Task: estimate the DFT-HSE06 result for a C–Si defect pair (CO–SiHf) in HfZrO$_{4}$ [Pc] (polar orthorhombic phase, Hf and Zr in alternate (001) planes, charge -1, spin 1/2, on the O site with 2 Hf and 2 Zr at a mean 2.19 Å, about C1 symmetry, nucleus: Zr with 6 O at 2.04 to 2.28 Å and 1 C at 2.33 Å, 2.33 Å from the atom with the most spin) (remark: this charge is never the stable one; the isotropic part is numerically unsure by about 3 MHz; the isotropic part lacks core polarization).
Answer: principal ⁹¹Zr hyperfine value (smallest in size) -20.2 MHz, principal ⁹¹Zr hyperfine value (middle in size) -24.1 MHz and principal ⁹¹Zr hyperfine value (largest in size) -42.7 MHz